formula  space group  system  functional  remark  calculated energy band gap [eV]  measured
Na₃Sb  Fm3̄m, No. 225  keeping the Na₃As lattice  HSEsol  -  1.46  Na3Sb (hexagonal, Na3As type, P63/mmc): band gap 1.1 eV (n-type)
In₂AlP₂As  P3m1, No. 156  (0001) in-plane biaxial strain of +3%  HSE06@PBE  -  1.05  -
zincblende AlP  -  -  HSE06@PBE  -  2.31  band gap 2.41 eV (zincblende, 300 K, indirect)
MgZn₂Se₃  P3m1, No. 156  -  HSE06@PBE  -  2.53  -
PbSn₉  C2, No. 5  under 4 GPa pressure  PBEsol  -  0.00  -
SrMg₂P₂  P3̄m1, No. 164  keeping the SrMg₂As₂ lattice  GW (G0W0@PBE)  -  2.36  -
HfSnTe₂Se₂  C2, No. 5  ε_[100] = +0.75%, uniaxial  HSE06  -  1.03  -
ScSbSeSTe  -  two-dimensional crystal  GLLB-SC  -  2.34  -
willemite-II Si3N4  I-43d  +2.4% uniaxial strain along [111], other dimensions held  HSE06@PBE  -  5.33  unstrained Si3N4 (amorphous): band gap 5.0 eV (stoichiometric)
ordered In₀.₅Ga₀.₅Se  -  two-dimensional crystal, biaxial strain ε∥ = +1.5%  rev-vdW-DF2  -  1.09  -
Sb₂B₃N₅  R3m, No. 160  under 10 GPa pressure  PBEsol  -  0.00  -
TiSi₂O₆  C222, No. 21  C222 ordered phase, 33% dissimilar pairs  HSE06  -  5.21  -
WSe₂  -  two-dimensional crystal, keeping the WS₂ lattice  HSE06@PBE  -  1.91  -
B3N2P  P63/mmc  -  r²SCAN  doubtful: so small a gap may close between the k-points  0.03  -
quartz-type BPO4  P3121  +3% biaxial strain in the (0001) plane  HSE06@PBE  -  8.97  -
ordered Ta₀.₅Nb₀.₅N  Pmm2, No. 25  sheared by +4.5% between the [100] and [001] axes  r²SCAN  -  0.00  -
Al2B4N5As  Cm  -  r²SCAN  -  0.00  -
orthorhombic ZnSb  -  -  PBEsol  doubtful: the gap is so narrow that the bands may be crossed or inverted  0.09  band gap 0.48 eV (single crystal, 3e+17 carriers per cm³, 298 K, indirect, p-type, approximate, optical absorption edge)
zinc-blende InP  F-43m  -2% uniaxial strain along [110]  GW (G0W0@LDA)  -  0.95  unstrained InP (F-43m): band gap 1.35 eV (300 K)
SnSi5C6  P3m1  -  PBEsol  -  0.62  -
Mg₂ZnO₃  P3̄m1, No. 164  (0001) in-plane biaxial strain of +2%  HSE06@PBE  -  5.08  -
spinel CdSc₂S₄  -  -  HSE06  -  1.95  optical gap 2.3 eV (spinel, optical absorption)
AgCrP2Se6  C2  -  rev-vdW-DF2  -  0.53  -
RbAg2I3  Cmcm  -  HSE06@PBE  -  3.18  -